When ErHf2Ga4 in I4/mmm is calculated with MACE-MPA-0 (machine-learned potential), the mean atomic volume is 19.3 Å³ per atom.